Calculated properties

At the r²SCAN level, Ti2FePt [P4/mmm] shows a largest spin moment within a sphere of 2.05 μB.
According to r²SCAN, Ti6Ir5Ga [C2/m] has a volume of 15.0 Å³ per atom.
According to r2SCAN+rVV10, hexagonal V2Ba3Se3S4 [P63, no. 173] has an effective density of valence states at 300 K of 1.8e+20 per cm³, a distance to the next valence band of its spin of 0.00 eV and a distance to the valence top of the other spin of 0.81 eV.
According to r²SCAN, BaMg2Zn2Sn2 [R-3m] has a bulk modulus of 42 GPa.
At the r2SCAN+U level, triclinic Li2VF5·H2O [P-1, no. 2] shows a field gradient Vzz (V) of -8.61 ×10²¹ V/m², a field gradient's asymmetry (V) of 0.16, a quadrupole coupling size (V) of 10.8 MHz, a highest NQR line (V) of 2.31 MHz, a field gradient Vzz (O) of -12.3 ×10²¹ V/m² and a field gradient's asymmetry (O) of 0.78.
At the r²SCAN level, orthorhombic Ag-Zn compound AgZn4 [Immm, no. 71] shows an interband ε2 (0.5 eV) of 104, an interband ε2 (0.75 eV) of 75, an interband ε2 (1 eV) of 41, an interband ε2 (1.25 eV) of 33, an interband ε2 (1.5 eV) of 27 and an interband ε2 (2 eV) of 15.
At the r²SCAN level, monoclinic InP3O9 [Cc, no. 9] shows a mean electron mass of 0.61 electron masses.
According to r2SCAN+rVV10, rhombohedral barium tin phosphide (BaSn2P2) [R-3m, no. 166] has a field gradient Vzz (P) of -3.52 ×10²¹ V/m² and a field gradient's asymmetry (P) of 0.00.
According to r²SCAN, tetragonal Fe-Al compound Fe7Al [I4/mmm, no. 139] has an energy of formation of -0.10 eV per atom.
According to r²SCAN, tetragonal La-Rh-Pd-In compound LaRhPdIn2 [P4/nmm, no. 129] has a volume of 22.5 Å³ per atom.
At the r²SCAN level, tetragonal strontium silver phosphide (SrAg6P2) [P4/mmm, no. 123] shows a states at the Fermi level of 0.32 per eV per atom.
According to r²SCAN, monoclinic magnesium tantalum carbide (MgTa5C6) [C2/m, no. 12] has a mean Bader charge (Mg) of 1.71 e, a mean Bader charge (Ta) of 2.06 e and a mean Bader charge (C) of -2.00 e.